Simulation summary

MACE-MPA-0 (machine-learned potential) predicts that Ge2TiSnO6 (No. 160) has a lowest zone-center optical phonon frequency (negative if imaginary) of -27.23 cm^-1.

Stillinger-Weber (force field) gives cadmium zinc sulfide (Cd2ZnS3) (No. 156) a lowest zone-center optical phonon frequency (negative if imaginary) of 78.61 cm^-1.

DFT-LDA predicts that gold cadmium antimonide (AuCdSb) (No. 216) has a lowest zone-center optical phonon frequency (negative if imaginary) of 117.8 cm^-1.

GGA-PBEsol predicts that Ga2AlPAs2 (No. 119) has a lowest zone-center optical phonon frequency (negative if imaginary) of 77.73 cm^-1.

DFT-LDA gives Ni2NH (No. 115) a lowest zone-center optical phonon frequency (negative if imaginary) of 151.6 cm^-1.

GGA-PBE gives L21 TaRu2Al (external pressure of 5 GPa) a lowest zone-center optical phonon frequency (negative if imaginary) of 177.1 cm^-1.

GGA-PBEsol predicts that zinc-blende ZnO (uniaxial strain ε = +1.5% along [111]) has a lowest zone-center optical phonon frequency (negative if imaginary) of 379.6 cm^-1.

GGA-PBEsol gives BaAg2ZrTe4 (Cmm2) a lowest zone-center optical phonon frequency (negative if imaginary) of 32.26 cm^-1.

MACE-MPA-0 (machine-learned potential) predicts that a sheet of VSe2 has a lowest zone-center optical phonon frequency (negative if imaginary) of 117.2 cm^-1.

PET-OMAD-S (machine-learned potential) gives lead tin selenide (Pb4SnSe5) (No. 139) a lowest zone-center optical phonon frequency (negative if imaginary) of -34.17 cm^-1.

rev-vdW-DF2 gives BN (Fmm2) (-2.4% uniaxial strain along [100]) a lowest zone-center optical phonon frequency (negative if imaginary) of 740.2 cm^-1.

DFT-LDA predicts that ordered Sn0.25Si0.75 (No. 156) has a lowest zone-center optical phonon frequency (negative if imaginary) of 66.25 cm^-1.